DFT results

According to DFT (r2SCAN), a K interstitial (K_i) in ordered Ga0.75Al0.25P (#215) (ordered phase of the alloy) has a QTAIM charge of the K atom with the defect in the +1 charge state of 0.59 e. According to DFT (r2SCAN), K substituting for Ga (KGa) in ordered Ga0.125Al0.875N (#8) (ordered phase of the alloy) has a QTAIM charge of the K atom with the defect in the -2 charge state of 0.68 e.